First-principles data

2H-WS$_2$ (space group P63/mmc) with Ta replacing 2% of the W atoms (3.7×10²⁰ cm⁻³), bulk layered material, ordered neutral dopants, lattice constants fixed at pristine r2SCAN+rVV10 values, SOC neglected
functional: LAK on r²SCAN+rVV10 geometries
remark: not checked against measurements
Fermi level depth below the valence band maximum (undoped host, rigid-band approximation, same hole concentration): 0.277 eV
Fermi-level density of states N(E$_F$) for the same number of holes in rigid host bands: 2.1e+21 per eV per cm³

2H-WS$_2$ (space group P63/mmc) with As replacing 2.08% of the S atoms (7.7×10²⁰ cm⁻³), bulk layered material, ordered neutral dopants, lattice constants fixed at pristine r2SCAN+rVV10 values, SOC neglected
functional: r²SCAN on r²SCAN+rVV10 geometries
remark: not checked against measurements
Fermi level depth below the valence band maximum (undoped host, rigid-band approximation, same hole concentration): 0.424 eV
Fermi-level density of states N(E$_F$) for the same number of holes in rigid host bands: 3.1e+21 per eV per cm³

3C-SiC:B (F-43m, 0.926% of Si sites, [B] = 4.5×10²⁰ cm⁻³), periodically repeated neutral dopants, lattice constants fixed at the undoped r2SCAN values, no SOC
functional: r2SCAN
remark: not checked against measurements
energy difference between the valence band edge and the Fermi level (E$_v$ − E$_F$): 0.060 eV
Fermi level position below the conduction band minimum: 1.749 eV

3C-SiC (F-43m) with Al on 3.7% of the Si sites (1.8×10²¹ cm⁻³), periodic array of neutral dopants, at the undoped r2SCAN lattice, no spin-orbit coupling
functional: HSE06 on r²SCAN geometries
remark: not checked against measurements
Fermi level depth below the valence band maximum (undoped host, rigid-band approximation, same hole concentration): 0.185 eV
Fermi-level density of states N(E$_F$) for the same number of holes in rigid host bands: 1.3e+22 per eV per cm³

2H-WSe2 (P63/mmc) with Ta on 12.5% of the W sites (2.0×10²¹ cm⁻³), bulk layered crystal, periodic array of neutral dopants, at the undoped r2SCAN+rVV10 lattice, no spin-orbit coupling
functional: HSE06 on r²SCAN+rVV10 geometries
remark: not checked against measurements
Fermi level depth below the valence band maximum (undoped host, rigid-band approximation, same hole concentration): 0.462 eV
Fermi-level density of states N(E$_F$) for the same number of holes in rigid host bands: 1.1e+22 per eV per cm³

P-4m2 phase of Si$_3$Ge with indium substituted for 2.08% of its germanium atoms (2.5×10²⁰ dopants per cm³), ordered alloy, neutral dopants in a periodic supercell, undoped r2SCAN lattice parameters, without SOC
functional: LAK on r²SCAN geometries
remark: not checked against measurements
energy difference between the valence band edge and the Fermi level (E$_v$ − E$_F$): 0.168 eV
Fermi level position below the conduction band minimum: 1.006 eV

heavily thallium-doped germanium (Fd-3m, 3.12% of sites substituted, 1.4×10²¹ cm⁻³), non-SOC calculation, ordered array of neutral impurities, host at its undoped r2SCAN lattice constants, conduction band edge defined at L
functional: LAK on r²SCAN geometries
remark: not checked against measurements
E$_{VBM}$ − E$_F$ of the pure host at equal hole concentration with a homogeneous compensating background charge: 0.484 eV

crystalline silicon (Fd-3m) with 3.9×10²⁰ cm⁻³ of gallium impurities occupying 0.781% of the lattice sites, periodically repeated neutral dopants, lattice constants fixed at the undoped r2SCAN values, no SOC
functional: TASK on r²SCAN geometries
remark: not checked against measurements
E$_{VBM}$ − E$_F$ of the pure host at equal hole concentration with a homogeneous compensating background charge: 0.187 eV

2H-WSe$_2$ (space group P63/mmc) with As replacing 2.08% of the Se atoms (6.7×10²⁰ cm⁻³), bulk layered material, ordered neutral dopants, lattice constants fixed at pristine r2SCAN+rVV10 values, SOC neglected
functional: r²SCAN on r²SCAN+rVV10 geometries
remark: not checked against measurements
Fermi level depth below the valence band maximum (undoped host, rigid-band approximation, same hole concentration): 0.294 eV
Fermi-level density of states N(E$_F$) for the same number of holes in rigid host bands: 5.3e+21 per eV per cm³

F-43m SiGe host with aluminum incorporated at 0.926% of the silicon lattice positions (2.2×10²⁰ cm⁻³), ordered alloy, neutral dopants in a periodic supercell, undoped r2SCAN lattice parameters, without SOC
functional: r2SCAN
remark: not checked against measurements
E$_{VBM}$ − E$_F$ of the pure host at equal hole concentration with a homogeneous compensating background charge: 0.137 eV

Si (Fd-3m) with Al on 3.12% of the Si sites (1.5×10²¹ cm⁻³), periodic array of neutral dopants, at the undoped r2SCAN lattice, no spin-orbit coupling
functional: LAK on r²SCAN geometries
remark: not checked against measurements
Fermi level depth below the valence band maximum (undoped host, rigid-band approximation, same hole concentration): 0.392 eV
Fermi-level density of states N(E$_F$) for the same number of holes in rigid host bands: 6.4e+21 per eV per cm³

P-4m2 phase of Si$_3$Ge with boron substituted for 1.56% of its germanium atoms (1.9×10²⁰ dopants per cm³), ordered alloy, neutral dopants in a periodic supercell, undoped r2SCAN lattice parameters, without SOC
functional: LAK on r²SCAN geometries
remark: not checked against measurements
E$_{VBM}$ − E$_F$ of the pure host at equal hole concentration with a homogeneous compensating background charge: 0.120 eV

F-43m GaAs host with germanium incorporated at 3.7% of the arsenic lattice positions (8.1×10²⁰ cm⁻³), periodically repeated neutral dopants, lattice constants fixed at the undoped r2SCAN values, no SOC
functional: LAK on r²SCAN geometries
remark: not checked against measurements
Fermi level depth below the valence band maximum (undoped host, rigid-band approximation, same hole concentration): 0.247 eV
Fermi-level density of states N(E$_F$) for the same number of holes in rigid host bands: 5.2e+21 per eV per cm³

2H-MoS$_2$ (space group P63/mmc) with V replacing 2% of the Mo atoms (3.7×10²⁰ cm⁻³), bulk layered material, ordered neutral dopants, lattice constants fixed at pristine r2SCAN+rVV10 values, SOC neglected
functional: TASK on r²SCAN+rVV10 geometries
remark: not checked against measurements
energy difference between the valence band edge and the Fermi level (E$_v$ − E$_F$): 0.228 eV
Fermi level position below the conduction band minimum: 1.419 eV

F-43m InP host with silicon incorporated at 3.7% of the phosphorus lattice positions (7.3×10²⁰ cm⁻³), periodically arranged neutral impurities, cell dimensions from r2SCAN+rVV10 for the undoped crystal, no spin-orbit interaction
functional: LAK on r²SCAN geometries
remark: not checked against measurements
energy difference between the valence band edge and the Fermi level (E$_v$ − E$_F$): 0.178 eV
Fermi level position below the conduction band minimum: 1.649 eV

F-43m SiGe host with gallium incorporated at 3.7% of the silicon lattice positions (8.7×10²⁰ cm⁻³), ordered alloy, neutral dopants in a periodic supercell, undoped r2SCAN lattice parameters, without SOC
functional: HSE06 on r²SCAN geometries
remark: not checked against measurements
E$_{VBM}$ − E$_F$ of the pure host at equal hole concentration with a homogeneous compensating background charge: 0.334 eV

P-4m2 phase of Si$_3$Ge with indium substituted for 1.04% of its silicon atoms (3.8×10²⁰ dopants per cm³), ordered alloy, periodic array of neutral dopants, site beside 2 Si and 2 Ge, at the undoped r2SCAN lattice, site symmetry mm2, no spin-orbit coupling
functional: TASK on r²SCAN geometries
remark: not checked against measurements; another form is close in energy, and other methods may prefer it
E$_{VBM}$ − E$_F$ of the pure host at equal hole concentration with a homogeneous compensating background charge: 0.209 eV

2H-MoS$_2$ (space group P63/mmc) with Ta replacing 4.17% of the Mo atoms (7.7×10²⁰ cm⁻³), bulk layered material, ordered neutral dopants, lattice constants fixed at pristine r2SCAN+rVV10 values, SOC neglected
functional: r²SCAN on r²SCAN+rVV10 geometries
remark: not checked against measurements
E$_{VBM}$ − E$_F$ of the pure host at equal hole concentration with a homogeneous compensating background charge: 0.380 eV

F-43m SiGe host with gallium incorporated at 0.926% of the silicon lattice positions (2.2×10²⁰ cm⁻³), ordered alloy, neutral dopants in a periodic supercell, undoped r2SCAN lattice parameters, without SOC
functional: LAK on r²SCAN geometries
remark: not checked against measurements
E$_{VBM}$ − E$_F$ of the pure host at equal hole concentration with a homogeneous compensating background charge: 0.134 eV

SiGe (F-43m) at 6.25% Tl occupancy of the Ge site (1.5×10²¹ Tl atoms per cm³), ordered alloy, neutral dopants in a periodic supercell, undoped r2SCAN lattice parameters, without SOC
functional: LAK on r²SCAN geometries
remark: not checked against measurements
Fermi level depth below the valence band maximum (undoped host, rigid-band approximation, same hole concentration): 0.442 eV
Fermi-level density of states N(E$_F$) for the same number of holes in rigid host bands: 5.6e+21 per eV per cm³

crystalline germanium (Fd-3m) with 3.4×10²⁰ cm⁻³ of boron impurities occupying 0.781% of the lattice sites, non-SOC calculation, ordered array of neutral impurities, host at its undoped r2SCAN lattice constants, conduction band edge defined at L
functional: TASK on r²SCAN geometries
remark: not checked against measurements
energy difference between the valence band edge and the Fermi level (E$_v$ − E$_F$): 0.233 eV
Fermi level position below the conduction band minimum: 0.997 eV

F-43m InAs host with magnesium incorporated at 1.56% of the indium lattice positions (2.8×10²⁰ cm⁻³), periodically arranged neutral impurities, cell dimensions from r2SCAN+rVV10 for the undoped crystal, no spin-orbit interaction
functional: LAK on r²SCAN geometries
remark: not checked against measurements
Fermi level depth below the valence band maximum (undoped host, rigid-band approximation, same hole concentration): 0.111 eV
Fermi-level density of states N(E$_F$) for the same number of holes in rigid host bands: 3.8e+21 per eV per cm³

InP (F-43m) at 6.25% C occupancy of the P site (1.2×10²¹ C atoms per cm³), periodically arranged neutral impurities, cell dimensions from r2SCAN+rVV10 for the undoped crystal, no spin-orbit interaction
functional: LAK on r²SCAN geometries
remark: not checked against measurements
energy difference between the valence band edge and the Fermi level (E$_v$ − E$_F$): 0.246 eV
Fermi level position below the conduction band minimum: 1.619 eV

boron-doped diamond (Fd-3m, 1.56% of C sites substituted, 2.8×10²¹ cm⁻³), periodically repeated neutral dopants, lattice constants fixed at the undoped r2SCAN values, no SOC
functional: LAK on r²SCAN geometries
remark: not checked against measurements
E$_{VBM}$ − E$_F$ of the pure host at equal hole concentration with a homogeneous compensating background charge: 0.540 eV

F-43m SiGe host with gallium incorporated at 3.12% of the germanium lattice positions (7.3×10²⁰ cm⁻³), ordered alloy, neutral dopants in a periodic supercell, undoped r2SCAN lattice parameters, without SOC
functional: HSE06 on r²SCAN geometries
remark: not checked against measurements
E$_{VBM}$ − E$_F$ of the pure host at equal hole concentration with a homogeneous compensating background charge: 0.295 eV

F-43m InP host with cadmium incorporated at 3.7% of the indium lattice positions (7.3×10²⁰ cm⁻³), periodically arranged neutral impurities, cell dimensions from r2SCAN+rVV10 for the undoped crystal, no spin-orbit interaction
functional: HSE06 on r²SCAN geometries
remark: not checked against measurements
E$_{VBM}$ − E$_F$ of the pure host at equal hole concentration with a homogeneous compensating background charge: 0.211 eV

2H-WSe$_2$ (space group P63/mmc) with Nb replacing 4.17% of the W atoms (6.7×10²⁰ cm⁻³), bulk layered material, ordered neutral dopants, lattice constants fixed at pristine r2SCAN+rVV10 values, SOC neglected
functional: r²SCAN on r²SCAN+rVV10 geometries
remark: not checked against measurements; the sampled k-points may miss some valleys
E$_{VBM}$ − E$_F$ of the pure host at equal hole concentration with a homogeneous compensating background charge: 0.293 eV

2H-WS$_2$ (space group P63/mmc) with P replacing 1.56% of the S atoms (5.7×10²⁰ cm⁻³), bulk layered material, ordered neutral dopants, lattice constants fixed at pristine r2SCAN+rVV10 values, SOC neglected
functional: HSE06 on r²SCAN+rVV10 geometries
remark: not checked against measurements
energy difference between the valence band edge and the Fermi level (E$_v$ − E$_F$): 0.352 eV
Fermi level position below the conduction band minimum: 1.822 eV

2H-MoSe$_2$ (space group P63/mmc) with Nb replacing 4.17% of the Mo atoms (6.7×10²⁰ cm⁻³), bulk layered material, ordered neutral dopants, lattice constants fixed at pristine r2SCAN+rVV10 values, SOC neglected
functional: r²SCAN on r²SCAN+rVV10 geometries
remark: not checked against measurements; the sampled k-points may miss some valleys
E$_{VBM}$ − E$_F$ of the pure host at equal hole concentration with a homogeneous compensating background charge: 0.285 eV

SiGe (F-43m) with In on 0.926% of the Si sites (2.2×10²⁰ cm⁻³), ordered alloy, periodic array of neutral dopants, at the undoped r2SCAN lattice, no spin-orbit coupling
functional: r2SCAN
remark: not checked against measurements
Fermi level depth below the valence band maximum (undoped host, rigid-band approximation, same hole concentration): 0.137 eV
Fermi-level density of states N(E$_F$) for the same number of holes in rigid host bands: 2.5e+21 per eV per cm³

F-43m InP host with beryllium incorporated at 3.7% of the indium lattice positions (7.3×10²⁰ cm⁻³), periodically arranged neutral impurities, cell dimensions from r2SCAN+rVV10 for the undoped crystal, no spin-orbit interaction
functional: r2SCAN
remark: not checked against measurements
Fermi level depth below the valence band maximum (undoped host, rigid-band approximation, same hole concentration): 0.196 eV
Fermi-level density of states N(E$_F$) for the same number of holes in rigid host bands: 5.7e+21 per eV per cm³

crystalline silicon (Fd-3m) with 3.9×10²⁰ cm⁻³ of boron impurities occupying 0.781% of the lattice sites, periodically repeated neutral dopants, lattice constants fixed at the undoped r2SCAN values, no SOC
functional: r2SCAN
remark: not checked against measurements
E$_{VBM}$ − E$_F$ of the pure host at equal hole concentration with a homogeneous compensating background charge: 0.164 eV